Simulation summary

At the PBEsol level, Mn3V2 (No. 139) shows a density of states within about 0.2 eV of the Fermi level of 1.073 states/eV per atom, a shear modulus (Hill average) of 121.3 GPa, a Young's modulus (Hill average) of 316.5 GPa, an elastic constant C11 of 492.1 GPa, an elastic constant C12 of 162.5 GPa and an elastic constant C13 of 157.3 GPa.
According to LDA, Hf2RuAu (Fm-3m) has a density of states within about 0.2 eV of the Fermi level of 0.762 states/eV per atom and a mean Fermi velocity of 4.998 10⁵ m/s.
According to LDA, AuCdNi2 (No. 123) (+1% uniaxial deformation along [100]) has a density of states within about 0.2 eV of the Fermi level of 0.646 states/eV per atom, a mean Fermi velocity of 3.800 10⁵ m/s, an energy relative to the unstrained cell of 0.304 meV/atom and a uniaxial stress, positive in tension of 0.721 GPa.
According to BEEF-vdW, Zr2SSe2Te (Pm) (+2.4% uniaxial strain along [001]) has a density of states within about 0.2 eV of the Fermi level of 0.110 states/eV per atom, an energy relative to the unstrained cell of 4.167 meV/atom and a uniaxial stress, positive in tension of 1.964 GPa.
At the revTPSS level, CsZn4BiAs2 (P4/mmm) (+2% uniaxial strain along [001]) shows a density of states within about 0.2 eV of the Fermi level of 0.126 states/eV per atom.
According to MS-B86bl, PdV5 (No. 65) (-0.75% uniaxial deformation along [001]) has a density of states within about 0.2 eV of the Fermi level of 0.906 states/eV per atom.
According to PBEsol, Al3CaZn (No. 107) (using the CaMg3Zn cell parameters) has a density of states within about 0.2 eV of the Fermi level of 0.360 states/eV per atom, a Drude plasma energy (mean over directions) of 4.954 eV, a Drude plasma energy (in the basal plane) of 5.539 eV, a Drude plasma energy (along c) of 3.500 eV, a resistivity times mean free path, ρλ (mean over directions) of 17.13 10⁻¹⁶ Ω m² and a resistivity times mean free path, ρλ (in the basal plane) of 14.08 10⁻¹⁶ Ω m².
At the r²SCAN+rVV10 level, Ni3Cu (I4/mmm) shows a density of states within about 0.2 eV of the Fermi level of 0.839 states/eV per atom, a mean Fermi velocity of 3.018 10⁵ m/s, a spin polarisation near the Fermi level of -63.58 % and a largest spin moment on one atom of 0.728 μB.
According to r2SCAN, MoW2 (Cmme) (on the lattice of TaW2) has a density of states within about 0.2 eV of the Fermi level of 0.473 states/eV per atom, a Drude plasma energy (mean over directions) of 7.166 eV and a resistivity times mean free path, ρλ (mean over directions) of 8.619 10⁻¹⁶ Ω m².
According to LAK, AuPd2 (No. 71) has a density of states within about 0.2 eV of the Fermi level of 1.332 states/eV per atom and a mean Fermi velocity of 2.757 10⁵ m/s.
According to rVV10, AgCuZr2 (No. 99) has a density of states within about 0.2 eV of the Fermi level of 0.592 states/eV per atom and a mean Fermi velocity of 4.654 10⁵ m/s.
According to PBEsol, Cu3GaTi2 (No. 123) (using the Ti2Ru3Ga cell parameters) (remark: doubtful) has a density of states within about 0.2 eV of the Fermi level of 0.795 states/eV per atom.
According to r2SCAN, Ru2WZn (No. 123) has a density of states within about 0.2 eV of the Fermi level of 0.483 states/eV per atom, a mean Fermi velocity of 3.987 10⁵ m/s, a Drude plasma energy (mean over directions) of 4.417 eV, a Drude plasma energy (in the basal plane) of 5.248 eV, a Drude plasma energy (along c) of 1.856 eV and a resistivity times mean free path, ρλ (mean over directions) of 13.13 10⁻¹⁶ Ω m².
At the r2SCAN level, Nb5Sc (No. 65) shows a density of states within about 0.2 eV of the Fermi level of 1.472 states/eV per atom, a Drude plasma energy (mean over directions) of 5.000 eV and a resistivity times mean free path, ρλ (mean over directions) of 7.889 10⁻¹⁶ Ω m².
According to HISS, ZrSi2CGe2 (Imm2) has a density of states within about 0.2 eV of the Fermi level of 0.253 states/eV per atom.
According to N12, Sc3Se2Te2 (No. 12) has a density of states within about 0.2 eV of the Fermi level of 0.389 states/eV per atom.
At the PBEsol level, As3SSc4 (No. 65) shows a density of states within about 0.2 eV of the Fermi level of 0.233 states/eV per atom, a shear modulus (Hill average) of 63.21 GPa, a Young's modulus (Hill average) of 155.5 GPa, a Poisson's ratio (Hill average) of 0.230, a longitudinal speed of sound in a polycrystal of 6.168 km/s and a transverse speed of sound in a polycrystal of 3.653 km/s.
At the HSE12 level, Pd3Zn (No. 221) (under biaxial strain of +1.5% in the (001) plane, other dimensions fixed) shows a density of states within about 0.2 eV of the Fermi level of 0.663 states/eV per atom, a mean Fermi velocity of 4.965 10⁵ m/s, an energy relative to the unstrained cell of 5.033 meV/atom and a mean in-plane stress, positive in tension of 3.842 GPa.
According to AM05, Al3Ti (No. 123) has a density of states within about 0.2 eV of the Fermi level of 0.774 states/eV per atom and a mean Fermi velocity of 3.904 10⁵ m/s.
According to GAM, CaGaSiZn2 (No. 119) has a density of states within about 0.2 eV of the Fermi level of 0.177 states/eV per atom.
At the PBEsol level, Ir3Ru3V2 (No. 187) shows a density of states within about 0.2 eV of the Fermi level of 1.155 states/eV per atom, a shear modulus (Hill average) of 178.6 GPa, a Young's modulus (Hill average) of 454.3 GPa, an elastic constant C11 of 570.2 GPa, an elastic constant C12 of 209.0 GPa and an elastic constant C13 of 204.1 GPa.
At the PBEsol level, Ni2ScZr (No. 225) (using the ScZrRu2 cell parameters) shows a density of states within about 0.2 eV of the Fermi level of 0.914 states/eV per atom, a mean Fermi velocity of 3.757 10⁵ m/s and a largest spin moment on one atom of 0.000 μB.
At the HSE03 level, Nb6PdGa (Pm-3) shows a density of states within about 0.2 eV of the Fermi level of 1.368 states/eV per atom.
According to r²SCAN-L, TiGaAl (P4/nmm) has a density of states within about 0.2 eV of the Fermi level of 0.539 states/eV per atom.